Q: What does B3LYP-D4/C-PCM give for the first transition state in the aqueous cleavage of the Si-C bond of SiF3-CH3 (a cluster model of a low-k organosilicate) by HF (4 further explicit waters, etchant at 1 mol/L, associative path; at this point: Si-F forms and H transfer)?
A: The d(Si–C) for the bond to the leaving group is 1.826 Å, the absolute value of the imaginary frequency is 80 cm⁻¹, the forming Si–F bond distance is 2.599 Å and the angle between the incoming and leaving groups at the reaction center is 78 deg.

Q: What does r2SCAN ΔSCF on r2SCAN+rVV10 geometries give for a surface Al atom (bonded to 5 O, and to N of the adsorbate; 1.8 Å below the adsorbate-free surface's top heavy atom) beside intact adsorbed SiH3(NEt2) on amorphous Al2O3 surface with OH at an areal density of 7.2 nm⁻² (at a coverage of 0.90/nm²) (remark: its lab check passed, but had no case like this; one small patch, and a learned potential made the glass; the surface is metastable, as it has a lower form; its calibration, in a metal, may not carry over)?
A: The Al 2p3/2 core-level binding energy (CLBE, from the surface's pre-adsorption vacuum level, aligned to one measured peak) is 79.88 eV.

Q: What does PBE0-D3(BJ)//ωB97X-D3(BJ) give for the gas-phase dissociative ionization e⁻ + PdCp(NH2) → PdCp⁺ + NH2 + 2 e⁻ (remark: not checked against measurements)?
A: The thermochemical reaction threshold ΔE(0 K) is 9.06 eV.

Q: What does RPBE give for Cl at the coincidence interface of Mo(110) with bcc Ta(110) (one solute atom per 0.63 nm², matched at 9:8 surface cells, rotated by 19.5°, Ta strained by 1.1% and 1.1%) (remark: not checked against measurements; an idealized interface, with no sites tried inside the Ta; an atom of the conductor has entered the other material)?
A: The solute segregation energy to the lowest-energy site from a substitutional site in bulk Mo (negative if bound) is -1.58 eV.

Task: estimate the ωB97X-D3(BJ) result for gaseous Hf(MeCp)(NMe2)3⁺ (doublet, cation of: tris(dimethylamido)(methylcyclopentadienyl)hafnium).
Answer: Hirshfeld atomic charge of Hf 0.63 e, MeCp Hirshfeld charge 0.13 e, minimum Hirshfeld fragment charge q(NMe₂) of one dimethylamido ligand -0.08 e, highest Hirshfeld charge on an NMe2 ligand 0.37 e, Hirshfeld ρs(Hf) -0.01 and integrated Hirshfeld spin density on the methylcyclopentadienyl ligand 0.06

Task: estimate the PBE0-D3(BJ) on r2SCAN+rVV10 geometries result for one H2 molecule in a-C:H with a hydrogen content of 36 at.% (simulation cell C96H54) (bottleneck of a single cell, C26 ring, center 1.43 Å from nearest unperturbed host atom, min. contact H–H 1.68 Å) (remark: the same calculation in r2SCAN+rVV10 missed its lab check on average over such films; the glass is a bond-switching model).
Answer: percolation barrier for permeation through the glass, measured from the free gas 0.69 eV and diffusion barrier (highest point on the lowest-barrier path through the glass, relative to the lowest-energy site) 0.83 eV

Task: estimate the r²SCAN result for a Zn atom (bonded to 5 O; to 4 O without the defect; 3.77 Å from the defect) at interstitial H (charge -1; as H on metal; nearest metals Ga at 1.5 Å, Ga at 2.3 Å, Zn at 2.5 Å, Zn at 3.0 Å and Ga at 3.1 Å) in amorphous In-Ga-Zn oxide (In:Ga:Zn = 1:1:4) (remark: not checked against measurements; a learned potential made the glass; usually not the lowest form at this charge; without the cell's charged background, about 0.2 eV higher per unit of positive charge; with the core hole its sign may differ).
Answer: initial-state chemical shift of the Zn 1s binding energy from its mean in the defect-free film -0.50 eV and initial-state contribution to the Zn 1s binding energy shift, referenced to the same atom with no defect present -0.43 eV

Task: estimate the transition-state theory on r2SCAN+rVV10 (no better than guessing on published processes) result for the initial uptake of methoxo(methyl)bis(methylcyclopentadienyl)hafnium with no inhibitor on clean (110) surface of tungsten in comparison with amorphous SiO2 bearing 4.1 OH per square nanometer (10 Pa precursor partial pressure) (remark: this method missed its lab check on sticking probabilities; first steps on ideal surfaces, not a film's selectivity; one patch of a glass that a learned potential made; the reference surface relaxed to a lower form; the slab has a lower form; this approach missed its lab check on selectivity; uptake on W(110) may be too high).
Answer: log10[uptake rate on W(110) / uptake rate on SiO2] at 150 °C 0.1, log10[uptake rate on W(110) / uptake rate on SiO2] at 250 °C 0.8 and log10[uptake rate on W(110) / uptake rate on SiO2] at 350 °C 1.8

Q: What does ωB97M-V//ωB97X-D3(BJ) give for gaseous CH3CHFCH3 (name: 2-fluoropropane) (remark: unsure, as CCSD(T) disagrees)?
A: The vertical ionisation energy (VIE) is 11.81 eV.

Task: estimate the HSE06 on r2SCAN geometries result for a Zn atom (with a share of the trapped electrons; neighbours O at 1.97, 2.01 and 2.14 Å; nearest metal Ga at 2.49 Å; 1.62 Å from the defect) at an O vacancy holding one H (charge -1; as H on metal; the missing O was bonded to 2 Ga and 1 Zn; nearest metals Ga at 1.6 Å, Zn at 1.6 Å, Ga at 1.9 Å, Zn at 3.6 Å and Ga at 3.8 Å) in amorphous InGaZnO4 (remark: such values missed their lab check; a learned potential made the glass; metals trap two of the electrons, and in HSE06 such forms are almost never as stable as charge +1; includes a lasting rearrangement of the glass).
Answer: ⁶⁷Zn C_Q 25.8 MHz and EFG asymmetry parameter η 0.65

Task: estimate the a mean-field microkinetic model on rev-vdW-DF2 (worse than guessing on published processes) result for the Ru(acac)2(CO)2/purge/H2O/purge cycle for thermal ALD of Ru on Ru(10-15) (doses: 10 Pa for 2 s then 100 Pa for 10 s, with 5 s purges, acac: acetylacetonate) (remark: this model missed its lab check; every site acts as a step edge in the model; the precursor already loosens a ligand as it lands; the model has no sink for the precursor's carbon, so any that stays limits growth; self-limited growth).
Answer: net number of Ru atoms deposited per unit area per cycle at 200 °C 1.1 atoms/nm², net number of Ru atoms deposited per unit area per cycle at 300 °C 3.8 atoms/nm² and net number of Ru atoms deposited per unit area per cycle at 400 °C 3.9 atoms/nm²

Task: estimate the detailed balance with unit sticking on RPBE//rev-vdW-DF2 result for MoOCl adsorbed on the Mo/N-terminated (001) surface of β-Mo2N (remark: the same calculation in rev-vdW-DF2 missed its lab check on binding energies).
Answer: log10 of the rate constant for desorption in s⁻¹ at 200 °C -27.4, log10 of the rate constant for desorption in s⁻¹ at 300 °C -19.3 and log10 of the rate constant for desorption in s⁻¹ at 400 °C -13.7

Task: estimate the rev-vdW-DF2 result for Al(N(CH3)2)(Me-amd) adsorbed on Al/Rh-terminated RhAl(110) (Me-amd: N,N'-dimethylacetamidinate) (remark: this method missed its lab check).
Answer: energy of formation from Al(s), CH4(g), NH3(g) and H2(g) 2.54 eV

Q: What does RPBE//r2SCAN+rVV10 give for the reaction Cl* + SiMe3* → SiMe3Cl (ligand's removal by a reducing agent's fragment; following SiMe3Cl → SiMe3* + Cl*; the grafted Si is bonded to three Cu of the surface) on Cu(111) surface, no adsorbates or surface termination groups (periodic surface cell, 0.88 nm²) (remark: not checked against measurements)?
A: The reaction barrier is 1.00 eV and the ΔE‡_rev (adsorbed products) is 1.39 eV.

Task: estimate the transition-state theory on r2SCAN+rVV10 result for the reaction MoCp2H2 → C10H11Mo* + H* (by C-H scission; MoCp2H2 = bis(cyclopentadienyl)dihydridomolybdenum) at a full inhibitor layer of butanethiol (bound by BuSH → C4H9S* + ½ H2; 5.9 per nm²) on bare (110) face of molybdenum (1.54 nm² supercell, gas pressure 10 Pa) (remark: not checked against measurements; a structure isn't fully relaxed; from a constrained structure, not a true saddle; the final products' energy is unknown; the inhibitors move aside, over an unknown barrier; with estimated vibrations).
Answer: log₁₀ of the net reaction rate per surface site (s⁻¹) at 150 °C, side reactions ignored -54.8, log₁₀ of the net reaction rate per surface site (s⁻¹) at 250 °C, side reactions ignored -44.5 and log₁₀ of the net reaction rate per surface site (s⁻¹) at 350 °C, side reactions ignored -37.6

Task: estimate the ωB97X-D3(BJ) result for the transition state of the gas-phase reaction Mo(MeCp)(CO)(NO) + cyclo[NHSiH2NHSiH2] → MoH(cyclo[NSiH2NHSiH2])(MeCp)(CO)(NO) (singlet path; second reactant: a molecular model of a silazane ring of two Si; surface modeled: silicon nitride).
Answer: absolute value of the imaginary frequency 1206 cm⁻¹, C–H bond length (additional bond between the reactants) 1.74 Å, Mayer bond order of the additional C–H bond between the two reactants 0.21 and total Hirshfeld charge of the reactant 1 fragment 0.19 e